Computed values

C14 Laves phase Na$_{2}$Ba, W substitutional on Na (site 1 of 2), 1 of 24 replaced | HSE | near-Fermi-level density of states (DOS, window half-width ≈ 0.4 eV) 0.759 states/eV per atom
V$_{8}$Rh [I4/mmm, #139] | r2SCAN+rVV10+SOC | near-Fermi-level density of states (DOS, window half-width ≈ 0.4 eV) 1.113 states/eV per atom
NiAs-type SnCu, Sb substitutional on Cu, 1 of 16 replaced | GGA-PBEsol | near-Fermi-level density of states (DOS, window half-width ≈ 0.4 eV) 0.358 states/eV per atom
L12 Fe3Pt [Pm-3m], Ir substituting for Fe, 1 in 24 | GGA-PBEsol | near-Fermi-level density of states (DOS, window half-width ≈ 0.4 eV) 1.230 states/eV per atom | spin polarization near the Fermi level -23.25 % | total magnetic moment per cell 62.48 μ_B | maximum site-projected spin moment 2.721 μ_B
Fe$_{7}$Co [P4/mmm, #123], Ru substitutional on Fe (site 1 of 4), 1 of 28 replaced | GGA-PBEsol | near-Fermi-level density of states (DOS, window half-width ≈ 0.4 eV) 0.866 states/eV per atom | spin polarization near the Fermi level 20.50 % | total magnetic moment per cell 70.3 μ_B | maximum site-projected spin moment 2.434 μ_B
ordered UMo$_{0.5}$W$_{0.5}$N$_{4}$ [I4/mmm, #139] | r2SCAN+SOC | near-Fermi-level density of states (DOS, window half-width ≈ 0.4 eV) 0.456 states/eV per atom
Mg$_{7}$CuPb$_{4}$ [Fd$\bar{3}$m, #227], two widely spaced dopants | GGA-PBEsol | near-Fermi-level density of states (DOS, window half-width ≈ 0.4 eV) 0.229 states/eV per atom | pair interaction energy (negative = attractive) 0.100 eV
magnetite (Fe3O4) [Fd-3m], Re substituting for Fe (6-fold site), 16.7% Re | GGA-PBEsol (remark: doubtful) | near-Fermi-level density of states (DOS, window half-width ≈ 0.4 eV) 0.738 states/eV per atom | spin polarization near the Fermi level -78.73 % | total magnetic moment per cell 19 μ_B | maximum site-projected spin moment 3.491 μ_B
TiCoSn [Pnma, #62], Cd substitutional on Sn, 1 of 8 replaced | r2SCAN+rVV10 (remark: doubtful: the average over energy may be far from the value at the Fermi level itself, and can even change the other way) | near-Fermi-level density of states (DOS, window half-width ≈ 0.4 eV) 0.547 states/eV per atom
ordered In$_{0.25}$Al$_{0.75}$BAs$_{2}$ [Cm, #8] | GGA-PBEsol | near-Fermi-level density of states (DOS, window half-width ≈ 0.4 eV) 0.111 states/eV per atom
Ca2RuIrSn4 [Pm] | GGA-PBEsol | near-Fermi-level density of states (DOS, window half-width ≈ 0.4 eV) 0.473 states/eV per atom
Hf6PtAl2 [P-62m], Zn substituting for Al, 1 in 6 | r²SCAN | near-Fermi-level density of states (DOS, window half-width ≈ 0.4 eV) 0.833 states/eV per atom
SrHf$_{3}$As$_{4}$ [P6$_{3}$/mmc, #194], neutral vacant As site (next to 3 Hf and 3 Sr), supercell of 48 atoms | BEEF-vdW | near-Fermi-level density of states (DOS, window half-width ≈ 0.4 eV) 0.387 states/eV per atom
InB$_{4}$P$_{5}$ [Cm, #8], neutral native P interstitial, supercell of 30 atoms | GGA-PBEsol | near-Fermi-level density of states (DOS, window half-width ≈ 0.4 eV) 0.103 states/eV per atom
AgCuZnGeTe$_{4}$ [I$\bar{4}$, #82], Au substitutional on Ag, 1 of 4 replaced | GGA-PBEsol | near-Fermi-level density of states (DOS, window half-width ≈ 0.4 eV) 0.204 states/eV per atom
La$_{2}$Rh$_{4}$AlGe$_{3}$ [P$\bar{4}$m2, #115], neutral Al-on-La antisite, supercell of 40 atoms | HISS | near-Fermi-level density of states (DOS, window half-width ≈ 0.4 eV) 0.400 states/eV per atom
Ba$_{2}$Pt$_{3}$PdGa$_{4}$ [C222, #21], neutral vacant Ga site (site 2 of 3), supercell of 30 atoms | HSE | near-Fermi-level density of states (DOS, window half-width ≈ 0.4 eV) 0.412 states/eV per atom
Sc$_{4}$AuZnGa$_{2}$ [R$\bar{3}$m, #166] | GGA-PBEsol | near-Fermi-level density of states (DOS, window half-width ≈ 0.4 eV) 0.720 states/eV per atom
Ba$_{6}$Sn$_{3}$Al$_{2}$In [Cm, #8] | r²SCAN | near-Fermi-level density of states (DOS, window half-width ≈ 0.4 eV) 0.614 states/eV per atom | Ba$_{2}$SnAl–Ba$_{2}$SnIn mixing energy (R3m endmembers as reference) 0.613 meV atom⁻¹
HfCrAl4 [Pmma], Sc substituting for Hf, 12.5% Sc | GGA-PBEsol | near-Fermi-level density of states (DOS, window half-width ≈ 0.4 eV) 0.569 states/eV per atom | spin polarization near the Fermi level -9.14 % | total magnetic moment per cell 9.161 μ_B | maximum site-projected spin moment 1.253 μ_B
A15 Mo3Pt [Pm-3n], Ga substituting for Mo, 1 in 24 | HISS | near-Fermi-level density of states (DOS, window half-width ≈ 0.4 eV) 0.665 states/eV per atom
Hf$_{3}$TaSe$_{8}$ [P$\bar{3}$m1, #164], neutral native Ta interstitial, supercell of 36 atoms | SOGGA11 | near-Fermi-level density of states (DOS, window half-width ≈ 0.4 eV) 0.368 states/eV per atom
ordered LaAu$_{2}$Ga$_{1.5}$Al$_{0.5}$ [C222, #21] | TM | near-Fermi-level density of states (DOS, window half-width ≈ 0.4 eV) 0.499 states/eV per atom
Ca$_{2}$Pd$_{3}$Sn$_{2}$ [R3m, #160] | LDA | near-Fermi-level density of states (DOS, window half-width ≈ 0.4 eV) 0.531 states/eV per atom
Sc$_{2}$PdCu$_{2}$ [P4/mbm, #127], Nb substitutional on Sc, 1 of 12 replaced | HSE | near-Fermi-level density of states (DOS, window half-width ≈ 0.4 eV) 0.591 states/eV per atom
Ba6RhSb2 [P31m], neutral Ba vacancy (11-fold site), 27-atom cell | r²SCAN (remark: doubtful: a label or description may not fit the structure that was computed) | near-Fermi-level density of states (DOS, window half-width ≈ 0.4 eV) 0.695 states/eV per atom
Nb5Sn [C2/m], Sb substituting for Sn, 1 in 4 | r²SCAN | near-Fermi-level density of states (DOS, window half-width ≈ 0.4 eV) 0.802 states/eV per atom
Sr2PtCu3Ge4 [C222], Al substituting for Ge (site 3 of 3), 1 in 12 | r²SCAN | near-Fermi-level density of states (DOS, window half-width ≈ 0.4 eV) 0.404 states/eV per atom
Cu$_{2}$C$_{3}$S$_{3}$ [P$\bar{1}$, #2], Ge substitutional on C (site 3 of 3), 1 of 12 replaced | MS-PBEl (remark: doubtful: the average over energy may be far from the value at the Fermi level itself, and can even change the other way) | near-Fermi-level density of states (DOS, window half-width ≈ 0.4 eV) 0.213 states/eV per atom
HfMn$_{4}$Ga [F$\bar{4}$3m, #216], Cd substitutional on Ga, 1 of 4 replaced | GGA-PBEsol | near-Fermi-level density of states (DOS, window half-width ≈ 0.4 eV) 1.277 states/eV per atom | spin polarization near the Fermi level 10.58 % | total magnetic moment per cell 3.096 μ_B | maximum site-projected spin moment 0.468 μ_B
Zr$_{2}$MoGe$_{2}$ [P4/mbm, #127], Hf substitutional on Zr, 1 of 12 replaced | HSE | near-Fermi-level density of states (DOS, window half-width ≈ 0.4 eV) 0.265 states/eV per atom
Pb2AsI [R3m], Sn substituting for As, 1 in 7 | AM05 | near-Fermi-level density of states (DOS, window half-width ≈ 0.4 eV) 0.146 states/eV per atom